Simulation summary

As1 Sb1 Sn1 Zn1 (No. 9), Hg on the Zn site, sublattice concentration 1/8 / DFT (LDA) (remark: doubtful: it includes the strain energy of another functional's geometry) / substitution energy E_sub: 0.52 eV
Ni4 Pd1 S8 (No. 216) / DFT (r2SCAN) / formation energy: -0.39 eV/atom
HfV2O7 (Pa-3), In substituting for Hf, 1 in 4 / r2SCAN+rVV10 / substitution energy E_sub: 8.49 eV
Al2 Ca1 Si2 (No. 194), Ge on the Si site, sublattice concentration 1/12 / DFT (r2SCAN) / density of electronic states g(E) within roughly 0.4 eV on either side of the Fermi level: 0.143 states/eV per atom
Au1 Cr1 Te2 (No. 166) / DFT-PBEsol / volume per atom: 26.9 Å^3/atom
Au1 Cu4 Si1 (No. 12), neutral Si vacancy defect, 24-atom supercell, elemental reference states / MACE-MPA-0 (machine-learned potential) / defect formation enthalpy ΔH_f: 0.60 eV
Mn3GaN (R-3m), C substituting for N, 1 in 7 / DFT-PBEsol / length of lattice vector a: 5.273 Å / unit-cell edge length c: 6.456 Å / average bond length at the dopant site (6 nearest neighbors): 1.882 Å / volume change per atom: 0.453 %
Bi1 Rh4 Sb3 Sr2 (No. 21), Sn on the Sb site (5-fold site), sublattice concentration 1/9 / DFT (r2SCAN) / substitution energy E_sub: 0.32 eV
Al1 Rh2 Ti1 (No. 139), (1 0 0) facet, 6.2 Å thick layer / DFT-PBEsol / density of electronic states g(E) within roughly 0.2 eV on either side of the Fermi level: 0.943 states/eV per atom
Pt1 Rh1 Y1 (No. 74), neutral Rh-on-Pt antisite defect, 36 atoms/cell / DFT (r2SCAN) / density of electronic states g(E) within roughly 0.4 eV on either side of the Fermi level: 0.700 states/eV per atom
ZrCo4Au (F-43m), Ir substituting for Co, 1 in 16 / DFT (r2SCAN) / length of lattice vector a: 6.894 Å / average bond length at the dopant site (6 nearest neighbors): 2.519 Å / volume change per atom: 1.506 %
Cu1 Sr2 (No. 12), neutral O interstitial defect, 36 atoms/cell / DFT-PBEsol / density of electronic states g(E) within roughly 0.4 eV on either side of the Fermi level: 0.756 states/eV per atom